First-principles data

Ti4AlC3 (space group P6_3/mmc, No. 194), Hf_Ti (3-fold site), 12.5% Hf | HISS | electronic density of states near the Fermi level (within about 0.4 eV): 0.187 states/eV per atom
(010)-oriented Ge3Se4 surface (space group C2/m, No. 12), 9.3 Å film | r2SCAN+SOC | work function: 5.1 eV
TaCo2 (space group Fd-3m, No. 227), Re_Co, 1 in 16 | DFT-PBEsol | electronic density of states near the Fermi level (within about 0.4 eV): 1.365 states/eV per atom | degree of spin polarisation around EF: -7.28 % | highest spin magnetic moment among all atomic sites: 0.353 μ_B
Cd5HgS3Se3 (space group P3m1, No. 156), Al_Cd (site 1 of 5), 1 in 15 | DFT-HSE06 | computed maximum gap around the Fermi energy: 1.037 eV | computed energy of the lowest unoccupied state relative to the highest occupied state: 0.000 eV
B3 AlSb, W_Al, 1 in 27 | DFT-r2SCAN | lattice constant a: 6.180 Å | average distance from the dopant site to its 4 nearest neighbors: 2.653 Å | relative change in mean atomic volume: 0.126 %
(11-20)-oriented LiBa2CuP2 surface (space group P-6m2, No. 187), 8.6 Å film | WC (remark: doubtful: it includes the strain energy of another functional's geometry) | surface energy γ: 0.8 J/m^2
BiPO4 (space group Cmcm, No. 63), Se_O (site 2 of 2), 3.12% Se | DFT-HSE06 | computed maximum gap around the Fermi energy: 4.510 eV | computed energy of the lowest unoccupied state relative to the highest occupied state: 4.510 eV; vs measured: undoped BiPO4 (phase not stated): optical gap 4.2 eV (Tauc-type extrapolation, hydrothermal powder, UV-Vis diffuse reflectance)
Nb3Cr3C (space group Fd-3m, No. 227), Ti_Cr (6-fold site), 1 in 12 | DFT-PBEsol (remark: doubtful: the average over energy may be far from the value at the Fermi level itself, and can even change the other way) | electronic density of states near the Fermi level (within about 0.4 eV): 0.787 states/eV per atom
ordered TaW0.5Mo0.5Se4 (space group P1, No. 1) | rVV10 | electronic density of states near the Fermi level (within about 0.4 eV): 0.544 states/eV per atom
Ca5LaN4 (space group C2/m, No. 12) | v2-sregTM | electronic density of states near the Fermi level (within about 0.2 eV): 0.251 states/eV per atom
(11-20)-oriented LiSnBr3 surface (space group R3c, No. 161), 3.6 Å film | DFT-HSE06 | computed bandgap: 4.3 eV
Ga7BAs4Sb4 (space group Amm2, No. 38) | GAM | enthalpy of formation: -0.1 eV per atom
RhNiCuZn (space group F-43m, No. 216), Cd_Cu, 1 in 8 | AM05 | electronic density of states near the Fermi level (within about 0.4 eV): 1.242 states/eV per atom
Sc2Co3Cu3Au (space group Cm, No. 8) | DFT-r2SCAN (remark: doubtful: the cell and its end members may not have kept one structure) | ΔH_mix relative to Sc2Co3Cu4 (Fmmm) and Sc2Co3Au4 (Fmmm): -18.57 meV atom⁻¹
CuRh2O4 (space group Fd-3m), neutral Cu vacancy, 28-atom cell | DFT-PBEsol | electronic density of states near the Fermi level (within about 0.4 eV): 0.860 states/eV per atom | degree of spin polarisation around EF: -7.39 % | total spin magnetic moment of the cell: 1.292 μ_B | highest spin magnetic moment among all atomic sites: 0.138 μ_B
LaOBr, (101)-oriented slab, about 14 Å thick | DFT-r2SCAN | electron affinity (EA): 0.7 eV
TiMo7 (space group P4/mmm, No. 123), neutral V_Mo (site 4 of 4), 32-atom cell | DFT-HSE06 | electronic density of states near the Fermi level (within about 0.4 eV): 0.535 states/eV per atom
Ti2CuH2 (space group I4/mmm), (100) surface, 7.8 Å film | DFT-r2SCAN | work function: 3.8 eV
hcp Co (space group P6_3/mmc, No. 194) | LDA (VWN) (remark: doubtful) | avg. Fermi velocity vF: 3.380 10⁵ m/s
(110)-oriented Hf2Ru surface (space group P4/mmm, No. 123), 9.1 Å film | vdW-DF3-opt1 | work function: 4.3 eV
(11-20)-oriented Pt3CuAl6 surface (space group P3m1, No. 156), 4.2 Å film | DFT-HSE06 | work function: 4.7 eV
InSbSe3, neutral V_Sb in a sheet, 20-atom cell, from the pure elements | DFT-r2SCAN | E_form: 2.2 eV
Fe2P2O7 (space group C2/m), (010) surface, 8.0 Å film | DFT-PBEsol | net spin moment: 0.7 μB/atom
Pt2Al (space group Pnma, No. 62) | DFT-r2SCAN | electronic density of states near the Fermi level (within about 0.4 eV): 0.342 states/eV per atom
Pt2Pd5 (space group C2/m, No. 12), neutral V_Pd (next to 6 Pd and 6 Pt), 28-atom cell | DFT-r2SCAN | average outward displacement of the defect's nearest neighbors: -0.057 Å | maximum atomic displacement in the host lattice: 0.081 Å
(0001)-oriented MgNi3 surface (space group P6_3/mmc, No. 194), 8.2 Å film | DFT-r2SCAN | work function: 4.3 eV
RbYTlInI6 (space group R3, No. 146) | DFT-r2SCAN | B0: 12 GPa
Ni6GaAl5 (space group Cmmm, No. 65), neutral Ga_Ni (next to 6 Al and 2 Ga), 36-atom cell, from the pure elements | optPBE-vdW (remark: doubtful: it includes the strain energy of another functional's geometry) | E_form: 2.1 eV
Co2PdNi2 (space group R-3m), (10-11) surface, 8.8 Å film | DFT-PBEsol | work function: 4.8 eV
Ti2PdNi2 (space group P4/mbm, No. 127) | DFT-r2SCAN | lattice constant a: 6.817 Å | c lattice constant: 2.910 Å | calculated density: 7.846 g/cm³ | average nearest-neighbour interatomic distance: 2.479 Å | shortest interatomic distance: 2.427 Å
Li5SbO5 (space group C2/m, No. 12) | AM05 (remark: doubtful: it includes the strain energy of another functional's geometry) | enthalpy of formation: -1.8 eV per atom
MoRh2Co (space group I4/mmm, No. 139) | r2SCAN+rVV10 | net spin moment: 0.5 μB/atom